Simulation summary

Ga2AlPSb2 in No. 156 (+2% biaxial strain in the (10-10) plane) was studied in SCAN, where its computed band gap equals 0.00 eV.
Sr2Sn in No. 225 (at 4 GPa) was studied in hybrid DFT (HSE06), where its computed band gap equals 0.76 eV.
PtS in P42/mmc (-1.5% uniaxial strain along [100]) was studied in revTPSS, where its computed band gap equals 0.47 eV. When PtS (tetragonal, B17, P42/mmc) is measured, the band gap is 0.64 eV (polycrystal, thermal gap, p-type).
Sc2AlN3 in No. 71 was studied in LDA (VWN), where its computed band gap equals 0.37 eV.
Within hybrid DFT (HSE06), Hf2CoPdGe2 in No. 156 is found to have a computed band gap of 0.00 eV.
Within DFT (r2SCAN), CrMo2Rh6Pt3 in C2/m is found to have a computed band gap of 0.00 eV.
Within OFR2, Sr8IrRu3 in No. 221 is found to have a computed band gap of 0.00 eV.
Mg4ZnO5 in Immm (-3% biaxial strain in the (010) plane) was studied in DFT-PBEsol, where its computed band gap equals 3.60 eV.
BaCd3S4 in P4/mmm (at 2 GPa) was studied in BEEF-vdW, where its computed band gap equals 0.00 eV.
Within hybrid DFT (HSE06), Ti2Ru3AgAl2 in No. 119 is found to have a computed band gap of 0.00 eV.
Al3NP2 in No. 156 (at 20 GPa) was studied in optB88-vdW, where its computed band gap equals 0.26 eV.
LiYPdPb in No. 216 (on the lattice of LiYPdSn) was studied in DFT (r2SCAN), where its computed band gap equals 0.38 eV.
YLu2F3Br6 in No. 12 (+1% uniaxial strain along [001], other dimensions held) was studied in CAM-B3LYP+SOC, where its computed band gap equals 7.73 eV.
CdZn2Se3 in No. 44 was studied in vdW-DF3-opt2, where its computed band gap equals 0.72 eV.
Y2Ga2Al3As7 in R3m (on the lattice of In2Ga2Al3As7) was studied in DFT (r2SCAN), where its computed band gap equals 1.36 eV.
Sr8RuIr3 in Pm-3m (+2% uniaxial strain along [111], other dimensions held) was studied in HISS, where its computed band gap equals 0.00 eV.